First-principles data

Crystal, Theory, Remark, Reaction barrier referenced to the separately adsorbed reactants [eV]
reaction Ru(EtCp)2* + O* → Ru(EtCp)* + cyclo[C(CH2CH3)(O)CHCHCHCH]* on Ru(10-15), optB88-vdW//rev-vdW-DF2, "the same calculation in rev-vdW-DF2 missed its lab check; a much lower path may exist; only an estimate, as no saddle converged", 1.31